Simulation summary

1. thallium nickelate (R3, no. 146): r²SCAN+U theoretical density 9.50 g/cm³, ΔE vs. competing phases 60 meV atom⁻¹